Simulation summary

W(110) (clean surface), reaction Hf(NEtMe)4 → C12H31HfN4* + H* (by C-H scission; Hf(NEtMe)4 = tetrakis(ethylmethylamido)hafnium) at a full inhibitor layer of butylphosphonic acid (bound by BuPO3H2 → PC4H10O3* + ½ H2; 5.4 per nm²), surface cell area 1.48 nm², p = 10 Pa / transition-state theory on r2SCAN+rVV10 (remark: not checked against measurements; from a constrained structure, not a true saddle; with estimated vibrations) / log10(A / s⁻¹) for the reaction from the adsorbed state at 250 °C: 9.4 / log k (base 10, k in s⁻¹) for the surface reaction from the adsorbed state at 250 °C: -62.9
pristine TiN(100), reaction butanal → C4H7O* + H* (by C-H scission, with the H going to the surface's N), surface cell area 1.16 nm², p = 10 Pa / transition-state theory on r2SCAN+rVV10 (remark: this method missed its lab check on sticking probabilities; the path was followed in a higher electronic state; with estimated vibrations) / log10(A / s⁻¹) for the reaction from the adsorbed state at 250 °C: 13.5 / log k (base 10, k in s⁻¹) for the surface reaction from the adsorbed state at 250 °C: 2.3
methylated a-SiO₂ representing SiOCH, with surface densities of 2.8 nm⁻² for Si-CH₃ and 1.4 nm⁻² for OH, reaction O-H* + SiH2I2 → O-SiHI2* + H2, surface cell area 1.45 nm², p = 10 Pa / transition-state theory on r2SCAN+rVV10 (remark: this method missed its lab check on sticking probabilities; one patch of a glass that a learned potential made; the slab may have a lower form; with estimated vibrations) / log10(A / s⁻¹) for the reaction from the adsorbed state at 250 °C: 11.2 / log k (base 10, k in s⁻¹) for the surface reaction from the adsorbed state at 250 °C: -1.8
bare Ru(0001), reaction [C4H7O]* + Hf(NMe2)4 → NMe2* + [C4H7O]Hf(NMe2)3* (Hf(NMe2)4 = tetrakis(dimethylamido)hafnium) at a full inhibitor layer of butanal (bound by butanal → C4H7O* + ½ H2; 3.8 per nm²), 1.57 nm² cell, gas at 10 Pa / transition-state theory on r2SCAN+rVV10 (remark: not checked against measurements; from a constrained structure, not a true saddle; with estimated vibrations) / log10(A / s⁻¹) for the reaction from the adsorbed state at 250 °C: 8.6 / log k (base 10, k in s⁻¹) for the surface reaction from the adsorbed state at 250 °C: -1.5